DFT results

Formula; Case; Functional; Remark; Result
the reaction Rh(acac)(cod)* → Rh(CH3C(O)CHC(CH2)O)(cod)* + H* on Rh(111) precovered with 5.7 CO per nm²; 1.57 nm² cell, acac: acetylacetonate, cod: 1,5-cyclooctadiene; harmonic transition-state theory on RPBE//rev-vdW-DF2; "may be too fast, as any rise to the separated fragments isn't counted; the reactant is unbound in this method, so this means little"; "log10(kf/s⁻¹) at 200 °C 7.8; log10(kf/s⁻¹) at 300 °C 8.8; log10(kf/s⁻¹) at 400 °C 9.4"
reaction Ir(MeCp)(cod)* + O* → Ir(cyclo[CCH2CH2CHCHCH2CH2CH])(MeCp)* + OH* on Ir(111) precovered with 7.4 O per nm²; 1.61 nm² cell, cod: 1,5-cyclooctadiene; harmonic transition-state theory on r2SCAN+rVV10//rev-vdW-DF2; "the same calculation in rev-vdW-DF2 missed its lab check on clean surfaces' barriers; includes a transfer of charge that depends on the cell, and is probably overstated; may be too fast, as any rise to the separated fragments isn't counted"; "log10 of the forward rate coefficient in s⁻¹ per surface site at 200 °C, for unit coverages of the reactants 0.5; log10 of the forward rate coefficient in s⁻¹ per surface site at 300 °C, for unit coverages of the reactants 2.8; log10 of the forward rate coefficient in s⁻¹ per surface site at 400 °C, for unit coverages of the reactants 4.4"